Calculated properties

[r2SCAN+D3(BJ)] FeTeCl7 (space group P1, No. 1), external pressure of 4 GPa: net spin moment = 0.56 Bohr magnetons per atom
[r2SCAN+SOC] Ru5Ta2 (space group R-3m, No. 166) (remark: doubtful: it includes the strain energy of another functional's geometry): formation energy from the elements = 0.12 eV/atom